## α-cristobalite SiO2(101) with a single-silanol density of 4.9 nm⁻², band of the O-H stretch of weakly hydrogen-bonded OH bonded to Si (one mode per cell) at the reacting site before the step O-SiH3* + H2O → O-SiH2(OH)* + H2 (earlier: SiH3(NiPr2) binds at O-H and loses NiPr2 as HNiPr2), 1.6 nm² cell
PBEsol results
remark: not checked against measurements; rough, from few k-points
sum of the two in-plane components of the infrared intensity per cell: 440 km/mol